tetragonal GeO4Rh (space group I41md)
functional: DFT (r2SCAN)
rhodium 4d occupation number per atom: 6.9
occupied Rh 4d band center relative to the Fermi level: -3.32 eV
germanium 4s occupation number per atom: 0.6
occupied Ge 4s band center relative to the Fermi level: -8.64 eV
germanium 4p occupation number per atom: 0.9
occupied Ge 4p band center relative to the Fermi level: -5.94 eV

tetragonal TiTaWRh intermetallic (space group P4mm)
functional: DFT (r2SCAN)
size of the Ta NMR quadrupolar coupling C_Q: 183 MHz
highest NQR transition frequency for Ta: 39.2 MHz
tungsten electric field gradient (V_zz): 20.4 ×10²¹ V/m²
quadrupole asymmetry parameter for tungsten: 0.00
rhodium electric field gradient (V_zz): -8.51 ×10²¹ V/m²
quadrupole asymmetry parameter for rhodium: 0.00

triclinic lithium bismuth chloride (LiBi2Cl7) (space group P-1)
functional: r²SCAN+rVV10
electron band mass: 0.95 m_0

monoclinic C4HF3N2O (space group P21/c)
functional: r²SCAN+rVV10
E_form: -0.6 eV atom⁻¹